crystal  space group  system  functional  remark  result
AuVNb2  P4/mmm, #123  tantalum dopant on a niobium site (Ta_Nb), dopant: Ta, 25%  DFT-r2SCAN  -  density of states N(E) averaged over approximately EF ± 0.4 eV 0.894 states/eV per atom
ReUB4  Cmmm, #65  niobium dopant on a uranium site (Nb_U), substituted fraction x = 1/4  DFT-r2SCAN  -  density of states N(E) averaged over approximately EF ± 0.4 eV 0.559 states/eV per atom
Al4Cu2Ir2Ru  C2, #5  -  DFT (LDA)  -  density of states N(E) averaged over approximately EF ± 0.4 eV 0.651 states/eV per atom
YLaTe2O2  Aea2, #41  -  DFT (LDA)  -  density of states N(E) averaged over approximately EF ± 0.4 eV 0.225 states/eV per atom
LaCu2Sb2  Cmme  -  DFT-r2SCAN  -  density of states N(E) averaged over approximately EF ± 0.4 eV 0.272 states/eV per atom
GaTa4Te2Se2S4  Imm2, #44  -  DFT (LDA)  -  density of states N(E) averaged over approximately EF ± 0.4 eV 0.351 states/eV per atom
Ir2TaTi  P4/mmm, #123  neutral iridium antisite on the titanium site (Ir_Ti), 32-atom supercell  DFT-r2SCAN  -  density of states N(E) averaged over approximately EF ± 0.4 eV 0.517 states/eV per atom
Bi2CuAgSr2  Amm2, #38  -  GAM  -  density of states N(E) averaged over approximately EF ± 0.4 eV 0.170 states/eV per atom
Pt6Ge3Si  C2/m, #12  neutral germanium antisite on the platinum site (Ge_Pt) (next to 3 Ge, 5 Pt and 2 Si), 30-atom supercell  DFT-PBEsol  -  density of states N(E) averaged over approximately EF ± 0.4 eV 0.340 states/eV per atom
ZrHfC2  P3m1, #156  titanium dopant on a zirconium site (Ti_Zr) (site 2 of 3), substituted fraction x = 1/9  DFT-HSE06  -  density of states N(E) averaged over approximately EF ± 0.4 eV 0.105 states/eV per atom
Sr2Ir4ZnSn3  P-4m2  -  r2SCAN+SOC  -  density of states N(E) averaged over approximately EF ± 0.4 eV 0.419 states/eV per atom
ZnPtSc  Cmcm, #63  neutral interstitial boron atom (B_i), 36-atom supercell  MS-PBEl  -  density of states N(E) averaged over approximately EF ± 0.4 eV 0.472 states/eV per atom
V2S  P4/nmm, #129  neutral sulfur vacancy (Vac_S), 24-atom supercell  r2SCAN+D3(BJ)  -  density of states N(E) averaged over approximately EF ± 0.4 eV 0.714 states/eV per atom
CaSc2Zr3N6  P-1  neutral H interstitial, 36-atom cell  DFT-r2SCAN  -  density of states N(E) averaged over approximately EF ± 0.4 eV 0.175 states/eV per atom
Y2TeS  P63/mmc, #194  neutral sulfur vacancy (V_S), 32-atom supercell  DFT-PBEsol  -  density of states N(E) averaged over approximately EF ± 0.4 eV 0.415 states/eV per atom
AgMoZr6  C2/m, #12  -  DFT-PBEsol  -  density of states N(E) averaged over approximately EF ± 0.4 eV 1.051 states/eV per atom
Cu4Pd2Ca2P5  I4/mmm, #139  -  MS0  -  density of states N(E) averaged over approximately EF ± 0.4 eV 0.289 states/eV per atom
In3RuY2  P63/mmc, #194  neutral ruthenium interstitial (Ru_i), 36-atom supercell  DFT-PBEsol  -  density of states N(E) averaged over approximately EF ± 0.4 eV 0.593 states/eV per atom
PtAu8Ag6  R-3  neutral Au vacancy (next to 6 Ag and 7 Au), 30-atom cell  vdW-DF2  -  density of states N(E) averaged over approximately EF ± 0.4 eV 0.278 states/eV per atom
Mg4Au5Cu  P4/mmm  -  DFT-PBEsol  -  density of states N(E) averaged over approximately EF ± 0.4 eV 0.273 states/eV per atom
NiAs-type titanium monosulfide  -  selenium dopant on a sulfur site (Se_S), dopant: Se, 6.25%  DFT-PBEsol  -  density of states N(E) averaged over approximately EF ± 0.4 eV 0.562 states/eV per atom
Ni5Co6Ir  Cmmm, #65  ruthenium dopant on a cobalt site (Ru_Co) (next to 4 Co, 2 Ir and 6 Ni), substituted fraction x = 1/18  DFT-PBEsol  -  density of states N(E) averaged over approximately EF ± 0.4 eV 1.271 states/eV per atom; spin polarization near EF -43.76 %; total spin moment per cell 39.15 μ_B; maximum local spin moment 1.738 μ_B
AlRu6Nb2Ti3  Pmm2, #25  neutral titanium vacancy (V_Ti) (next to 1 Al, 1 Nb, 8 Ru and 4 Ti), 24-atom supercell  DFT (LDA)  doubtful: the average over energy may be far from the value at the Fermi level itself, and can even change the other way  density of states N(E) averaged over approximately EF ± 0.4 eV 0.393 states/eV per atom
In3PSb2  P-3m1, #164  silicon dopant on a phosphorus site (Si_P), substituted fraction x = 1/4  EV93  -  density of states N(E) averaged over approximately EF ± 0.4 eV 0.493 states/eV per atom